Computed values

1. Cl-passivated Si(111) (one Cl per top-layer Si), one impact of a neutral 50 eV Ar atom, polar angle 0°, aim 0.1 Å from highest Si, trajectory clearing Cl at 2.1 Å above the top by 0.10 Å and Si at the top by 0.10 Å, T_slab = 0 K, depth origin at the host's highest atom, positive downward: r2SCAN molecular dynamics (remark: one trajectory, not a mean) kinetic energy of the slab (at 0.8 fs) 0.00 eV, kinetic energy of the slab (at 5 fs) 0.00 eV, kinetic energy of the slab (at 9.2 fs) 0.01 eV, kinetic energy of the slab (at 13.5 fs) 0.32 eV, kinetic energy of the slab (at 18.8 fs) 11.16 eV, kinetic energy of the slab (at 20.1 fs) 18.20 eV
2. reconstructed bare β-Si3N4(0001), one impact of a neutral 15 eV Ar atom, along the normal, targeting a point 0.1 Å from the highest Si, on a line 0.10 Å from Si 0.6 Å below the top and 1.66 Å from N at the top, slab at 0 K, depths under the host's highest atom (negative = above): r2SCAN molecular dynamics (remark: one trajectory, not a mean) kinetic energy of the slab (at 1.3 fs) 0.00 eV, kinetic energy of the slab (at 8.9 fs) 0.00 eV, kinetic energy of the slab (at 16.6 fs) 0.01 eV, kinetic energy of the slab (at 24.8 fs) 0.28 eV, kinetic energy of the slab (at 30.9 fs) 2.22 eV, kinetic energy of the slab (at 47.2 fs) 6.49 eV
3. amorphous SiO2 with 1.4 free OH per nm², one impact of a neutral 50 eV Ar atom, incident at 55° from the normal, on a line that passes 1.36 Å from O 3.6 Å below the top and 1.60 Å from O 4.2 Å below the top, slab at 0 K, depths below the host's highest atom, negative above it: r2SCAN molecular dynamics (remark: the total energy wasn't well conserved; one trajectory, not a mean; a learned potential made the glass) kinetic energy of the slab (at 26 fs) 0.08 eV, kinetic energy of the slab (at 30.2 fs) 0.08 eV, kinetic energy of the slab (at 55.5 fs) 0.81 eV, kinetic energy of the slab (at 74.7 fs) 12.87 eV, kinetic energy of the slab (at 85.9 fs) 26.02 eV, kinetic energy of the slab (at 301.3 fs) 11.71 eV
4. fluorinated monoclinic HfO2(-111) with 18.3 × 10¹⁴ F atoms/cm², one impact of a neutral 25 eV Cl atom, 0° off-normal, 0 K slab, initial line of flight 1.14 Å from F (1.0 Å above z = 0) and 1.30 Å from Hf (0.5 Å below), depth z positive into the slab from the outermost host atom: r2SCAN molecular dynamics (remark: one trajectory, not a mean) kinetic energy of the slab (at 0.8 fs) 0.00 eV, kinetic energy of the slab (at 6.2 fs) 0.00 eV, kinetic energy of the slab (at 11.6 fs) 0.01 eV, kinetic energy of the slab (at 17.1 fs) 0.33 eV, kinetic energy of the slab (at 23.3 fs) 3.60 eV, kinetic energy of the slab (at 30.4 fs) 5.11 eV